DFT results

Sc2PdSi2 (P4/mbm) by DFT-PBEsol → elastic stiffness c33 203.4 GPa, elastic stiffness c44 96.91 GPa, Poisson's ratio (Voigt–Reuss–Hill average) 0.241, speed of sound (longitudinal, polycrystalline) 6.835 km/s, polycrystalline transverse sound velocity 3.993 km/s, elastic Debye temperature θ_D 517.5 K
Ru4RhNi (P3m1) by DFT-PBEsol → elastic stiffness c33 568.7 GPa, elastic stiffness c44 130.1 GPa, Poisson's ratio (Voigt–Reuss–Hill average) 0.281, speed of sound (longitudinal, polycrystalline) 6.611 km/s, polycrystalline transverse sound velocity 3.646 km/s, elastic Debye temperature θ_D 515.0 K
Ta3Nb2Au (P4/mmm) by DFT-PBEsol → elastic stiffness c33 280.1 GPa, elastic stiffness c44 54.69 GPa, Poisson's ratio (Voigt–Reuss–Hill average) 0.370, speed of sound (longitudinal, polycrystalline) 4.382 km/s, polycrystalline transverse sound velocity 1.992 km/s, elastic Debye temperature θ_D 257.6 K
MgIr4 (I4/m) by DFT-PBEsol → elastic stiffness c33 451.2 GPa, elastic stiffness c44 194.4 GPa, Poisson's ratio (Voigt–Reuss–Hill average) 0.259, speed of sound (longitudinal, polycrystalline) 5.131 km/s, polycrystalline transverse sound velocity 2.928 km/s, elastic Debye temperature θ_D 399.5 K
Ir5InAl4 (P4/mmm) by DFT-PBEsol → elastic stiffness c33 333.2 GPa, elastic stiffness c44 105.5 GPa, Poisson's ratio (Voigt–Reuss–Hill average) 0.297, speed of sound (longitudinal, polycrystalline) 5.176 km/s, polycrystalline transverse sound velocity 2.780 km/s, elastic Debye temperature θ_D 383.2 K
TiRu3Al2 (P4/mmm) by DFT-PBEsol → elastic stiffness c33 370.8 GPa, elastic stiffness c44 99.08 GPa, Poisson's ratio (Voigt–Reuss–Hill average) 0.291, speed of sound (longitudinal, polycrystalline) 6.675 km/s, polycrystalline transverse sound velocity 3.627 km/s, elastic Debye temperature θ_D 505.7 K
Ba2AgCuO4 (P4/mmm) by DFT (LDA) → elastic stiffness c33 160.8 GPa, elastic stiffness c44 56.10 GPa, maximum zone-centre vibrational frequency of the computational cell 506.2 cm-1, Poisson's ratio (Voigt–Reuss–Hill average) 0.272, speed of sound (longitudinal, polycrystalline) 5.425 km/s, polycrystalline transverse sound velocity 3.038 km/s
SnPt2Se6 (P-31m) by r2SCAN+D3(BJ) → elastic stiffness c33 22.98 GPa, elastic stiffness c44 4.44 GPa, Poisson's ratio (Voigt–Reuss–Hill average) 0.285
La2PbSnO6 (R3) by DFT-PBEsol → elastic stiffness c33 80.74 GPa, elastic stiffness c44 39.38 GPa, Poisson's ratio (Voigt–Reuss–Hill average) 0.341, speed of sound (longitudinal, polycrystalline) 4.444 km/s, polycrystalline transverse sound velocity 2.183 km/s, elastic Debye temperature θ_D 289.5 K
Y3Cu2Ag (P4/mmm) by DFT-PBEsol → elastic stiffness c33 118.2 GPa, elastic stiffness c44 38.47 GPa, Poisson's ratio (Voigt–Reuss–Hill average) 0.307, speed of sound (longitudinal, polycrystalline) 4.314 km/s, polycrystalline transverse sound velocity 2.275 km/s, elastic Debye temperature θ_D 274.3 K
ordered TiTa0.25Nb0.75Ru2 (R-3m) by DFT-PBEsol → elastic stiffness c33 362.9 GPa, elastic stiffness c44 64.77 GPa, Poisson's ratio (Voigt–Reuss–Hill average) 0.367
Ti4AuGaC2 (P-6m2) by DFT-PBEsol → elastic stiffness c33 306.6 GPa, elastic stiffness c44 78.55 GPa, Poisson's ratio (Voigt–Reuss–Hill average) 0.270, speed of sound (longitudinal, polycrystalline) 6.134 km/s, polycrystalline transverse sound velocity 3.445 km/s, elastic Debye temperature θ_D 480.4 K
Ti3Ni3GeSi2 (P-62m) by DFT-PBEsol → elastic stiffness c33 283.1 GPa, elastic stiffness c44 129.1 GPa, Poisson's ratio (Voigt–Reuss–Hill average) 0.275, speed of sound (longitudinal, polycrystalline) 7.003 km/s, polycrystalline transverse sound velocity 3.902 km/s, elastic Debye temperature θ_D 549.4 K
BaYCo4P4 (P4/mmm) by DFT (r2SCAN) → elastic stiffness c33 152.9 GPa, elastic stiffness c44 73.74 GPa, Poisson's ratio (Voigt–Reuss–Hill average) 0.245, speed of sound (longitudinal, polycrystalline) 5.851 km/s, polycrystalline transverse sound velocity 3.399 km/s, elastic Debye temperature θ_D 449.9 K
Sc2TiNbGe2 (P-4m2) by DFT-PBEsol → elastic stiffness c33 235.6 GPa, elastic stiffness c44 65.34 GPa, Poisson's ratio (Voigt–Reuss–Hill average) 0.322
PtAgBi6 (R-3) by DFT (r2SCAN) → elastic stiffness c33 41.30 GPa, elastic stiffness c44 18.29 GPa, Poisson's ratio (Voigt–Reuss–Hill average) 0.415, speed of sound (longitudinal, polycrystalline) 2.289 km/s, polycrystalline transverse sound velocity 0.871 km/s, elastic Debye temperature θ_D 95.41 K